Simulation summary

crystal & space group & case & theory & result \\
\hline
SrTlO$_{3}$ & Pm-3m, no. 221 & - & DFT-PBEsol & incompressibility 113 GPa \\
TaNbVN3 & P3m1 & +1% biaxial strain in the (0001) plane & DFT (r2SCAN) & lattice parameter a 2.920 Å; c lattice constant 8.379 Å; mass density 9.846 g cm⁻³; average nearest-neighbor distance 2.173 Å; minimum distance from N to its nearest neighbors 2.126 Å; longest center-to-vertex distance in the N coordination polyhedron 2.229 Å \\
Au4Ga3Bi3 & P3m1 & +1% biaxial strain in the (0001) plane & DFT (r2SCAN) & strain along the (0001) plane normal -1.302 % \\
ordered Sn$_{0.2}$Ge$_{0.8}$S & C2/m, no. 12 & in the SnGe$_{4}$Se$_{5}$ lattice & hybrid DFT (HSE06) & calculated direct band gap 0.395 eV \\
Mg$_{3}$SnSi$_{2}$O$_{8}$ & C2/m, no. 12 & (100) biaxial strain, ε = -1% & hybrid DFT (HSE06) & calculated band gap 3.16 eV \\
cubic RbCdF3 & Pm-3m & - & hybrid DFT (HSE06) & calculated band gap 5.21 eV \\
Ga$_{6}$P$_{3}$AsSb$_{2}$ & P3m1, no. 156 & - & DFT-PBEsol & incompressibility 67 GPa \\
Zn$_{2}$VSe$_{4}$ & I-4, no. 82 & (001) biaxial strain, ε = +2.4% & hybrid DFT (HSE06) & magnetic moment per atom 0.14 μB/atom \\